Computed values

- amorphous InGaZnO4 (cooled at 270 K/ps), Zn atom (bonded to 4 O at 1.91 to 2.13 Å), defect-free, quenched sample 8: DFT (r2SCAN) (remark: such values missed their lab check; a learned potential made the glass; the sign means little, as η is near 1) ⁶⁷Zn NQCC (C_Q) 25.5 MHz, electric-field-gradient (EFG) asymmetry η 0.94
- hydroxylated α-cristobalite SiO2(101) (single silanols, 4.9 OH/nm²), C atom (in C12H29HfO4; bonded to H, O and 2 C; C-O 1.46 Å, C-C 1.51 to 1.52 Å) of reacted Hf(OiPr)4 (turned into C12H29HfO4 (with H from the slab, on O)), coverage = 0.61/nm2: HSE06 ΔSCF on r2SCAN+rVV10 geometries (remark: its lab check passed, but had no case like this; other products may be lower) BE(C 1s) relative to E_vac of the surface prior to adsorption (single-line experimental calibration) 292.15 eV